Q: What does RPBE on rescaled r²SCAN geometries give for C hopping between interstitial positions in N1 Nb1 (P6̄m2) (in its equilibrium configuration C kicks out a host N atom and occupies its site) (remark: not checked against measurements)?
A: The migration barrier for diffusion within the (001) plane (without zero-point energy) is 2.09 eV and the migration barrier for diffusion within the (001) plane (with zero-point energy from r2SCAN) is 2.03 eV.